{"formula": "Au2AgSb", "sg": "P4/mmm", "xc": "SevenNet-l3i5 (machine-learned potential)", "C11 [GPa]": 92.19, "C12 [GPa]": 87.64, "C13 [GPa]": 49.36, "C33 [GPa]": 132.3, "C44 [GPa]": -0.30}
{"formula": "MgPt2Ga", "sg": "Fm-3m", "xc": "GGA-PBEsol", "remark": "doubtful: the cell is unstable against strain in DFT", "C11 [GPa]": 120.1, "C12 [GPa]": 191.1, "C44 [GPa]": 77.43}
{"formula": "Nb3Sb2", "sg": "R-3m", "xc": "MACE-MPA-0 (machine-learned potential)", "C11 [GPa]": 172.2, "C12 [GPa]": 117.5, "C13 [GPa]": 96.77, "C33 [GPa]": 181.9, "C44 [GPa]": 9.53}
{"formula": "Cu2SnSTe2", "sg": "P3m1", "xc": "MACE-MPA-0 (machine-learned potential)", "C11 [GPa]": 55.44, "C12 [GPa]": 67.41, "C13 [GPa]": 50.17, "C33 [GPa]": 82.21, "C44 [GPa]": 13.56}